Calculated properties

r2SCAN+rVV10 with HSE06 band edges run on C2/m CuAl(001) on F-43m ErAuSn(110) (remark: this method failed a lab check: a barrier's change between two metals on one substrate; 4f levels left out) finished: Schottky barrier Φn = 0.16 eV, Schottky barrier Φp = -0.13 eV